PBEsol run on Pd3NbZr4, slab model of the (110) surface, thickness ≈ 7 Å, Ni substituted for the outermost Pd finished: average DOS within approximately ±0.2 eV of the Fermi level = 1.430 states/eV per atom